Calculated properties

According to PBEsol, Ru2ZrGa (space group Fm-3m) has a net spin moment of 0.00 μB per atom.
According to r2SCAN+rVV10, LiAlF₄ (lithium tetrafluoroaluminate) (space group I4̄) has a net spin moment of 0.00 μB per atom.
At the r2SCAN level, CaPb₂O₃ (space group Immm) shows a net spin moment of 0.00 μB per atom.
According to r2SCAN+rVV10, KGe₂SbTe₄ (space group R3̄m) has a net spin moment of 0.00 μB per atom.
According to r2SCAN, MgIrH₂ (space group P4/mmm) has a net spin moment of 0.00 μB per atom.
At the r2SCAN+rVV10 level, Sr2ZnSb2 (space group P-6m2) shows a net spin moment of 0.00 μB per atom.
At the r2SCAN+U level, Tl₃Mn₅O₁₄ (space group R3̄m) shows a net spin moment of 0.73 μB per atom.
At the HSE06 level, RbAcO2 (space group R-3m) shows a net spin moment of 0.00 μB per atom.